Simulation summary

- (001) C3 Ta2 Ti1 surface [Immm], film thickness 9.3 Å: LDA (remark: doubtful: it includes the strain energy of another functional's geometry) surface energy 4.21 J/m²
- (100) C1 Ge1 Si2 surface [Pmn21], film thickness 5.1 Å: LDA (remark: doubtful: it includes the strain energy of another functional's geometry) surface energy 1.61 J/m²
- (100) Ag2 Cu1 Sn1 surface [Pmn21], film thickness 6.9 Å: MACE-MPA-0 (machine-learned potential) surface energy 0.61 J/m²
- Sc2In2AlN5 [Imm2], (010) surface, 6.8 Å film: SevenNet-0 (machine-learned potential) surface energy 0.75 J/m²
- RuNiSi4 [P4/mmm], (101) surface, 9.5 Å film: PBEsol surface energy 1.38 J/m²
- (001) α-PbO2-type tin dioxide surface [Pbcn], film thickness 13.1 Å: rigid-ion Morse (force field) surface energy 2.03 J/m²
- (001) zinc metastannate surface [C2/m], film thickness 12.0 Å: MACE-MPA-0+D3(BJ) (machine-learned potential) surface energy 0.88 J/m²
- (010) Pb5 S3 Se2 surface [Immm], film thickness 6.1 Å: PBE surface energy 0.10 J/m²
- (001) body-centered cubic molybdenum surface, film thickness 12.6 Å: PBE surface energy 3.21 J/m² [experiment: Mo (bcc, Im-3m): mean surface energy = 2.2 J/m²]
- (010) B2 Fe1 Ni1 surface [Amm2], film thickness 8.6 Å: PET-OMat-S (machine-learned potential) surface energy 2.84 J/m²
- (11-20) Mo1 N2 Ta1 surface [P3m1], film thickness 4.6 Å: r2SCAN (remark: doubtful: it includes the strain energy of another functional's geometry) surface energy 1.25 J/m²
- (010) C3 Hf1 Nb1 Ta1 surface [Imm2], film thickness 9.0 Å: rev-vdW-DF2 (remark: doubtful: it includes the strain energy of another functional's geometry) surface energy 1.91 J/m²
- L10 NiFe [P4/mmm], (110) surface, 10.5 Å film: PBEsol surface energy 2.76 J/m²
- (11-20) titanium aluminide surface [P-6m2], film thickness 7.2 Å: PBEsol (remark: doubtful: it includes the strain energy of another functional's geometry) surface energy 1.79 J/m²
- HfCoNiSi2 [C2/m], (010) surface, 3.7 Å film: PBEsol surface energy 2.40 J/m²
- Ge2SiC [R3m], (11-20) surface, 5.3 Å film: SevenNet-l3i5 (machine-learned potential) surface energy 0.60 J/m²
- TaTi [Pm-3m], (110) surface, 6.9 Å film: PBE surface energy 1.95 J/m²
- (100) osmium disulfide surface [Pnnm], film thickness 9.0 Å: PBEsol surface energy 2.35 J/m²
- (010) Pt3 Se4 Te2 surface [C2/m], film thickness 5.8 Å: PBE surface energy 0.73 J/m²
- (100) As1 Nb1 Si1 surface [P4/nmm], film thickness 7.0 Å: r2SCAN (remark: doubtful: it includes the strain energy of another functional's geometry) surface energy 2.00 J/m²
- (110) aluminum nitride surface [Fm-3m], film thickness 10.1 Å: PBE+D4 (remark: doubtful: it includes the strain energy of another functional's geometry) surface energy 3.79 J/m²
- (010) osmium diselenide surface [Pnnm], film thickness 8.9 Å: PW91 (remark: doubtful: it includes the strain energy of another functional's geometry) surface energy 1.15 J/m²
- BaZn2Ga2 [P4/nmm], (100) surface, 4.5 Å film: PBE surface energy 0.69 J/m²
- (100) N3 Nb2 V1 surface [Pmn21], film thickness 4.4 Å: RPBE (remark: doubtful: it includes the strain energy of another functional's geometry) surface energy 2.60 J/m²
- B3As2Sb [P3m1], (11-20) surface, 5.2 Å film: PW91 (remark: doubtful: it includes the strain energy of another functional's geometry) surface energy 1.25 J/m²
- (110) C1 O1 Zr2 surface [P4/mmm], film thickness 9.2 Å: LDA (VWN) (remark: doubtful: it includes the strain energy of another functional's geometry) surface energy 1.67 J/m²
- AuCu2Al [Pmmm], (110) surface, 4.4 Å film: PBEsol surface energy 1.12 J/m²
- (001) tetragonal stannous fluoride surface, film thickness 6.2 Å: PBEsol surface energy 0.39 J/m²
- (001) Si6 Ta2 V1 surface [C222], film thickness 19.6 Å: PBE surface energy 2.31 J/m²
- MnCoB4 [Pmm2], (110) surface, 9.4 Å film: PBEsol surface energy 2.65 J/m²
- (100) Au3 Cu1 Sn4 surface [C2/m], film thickness 5.4 Å: PBE+D3 (remark: doubtful: it includes the strain energy of another functional's geometry) surface energy 1.17 J/m²
- (100) Ge1 Pt2 Si1 surface [Pmn21], film thickness 9.1 Å: RPBE (remark: doubtful: it includes the strain energy of another functional's geometry) surface energy 1.11 J/m²